[r²SCAN] P6_3mc AlN with a substitutional Se_N concentration of 6.7×10²⁰ cm⁻³ (1.39% of N sites), periodic array of neutral dopants, at the undoped r2SCAN lattice, site symmetry m, no spin-orbit coupling (remark: not checked against measurements): CBM weight on Se = 0.5 %, exchange splitting of the conduction band minimum (minority minus majority spin) = -0.138 eV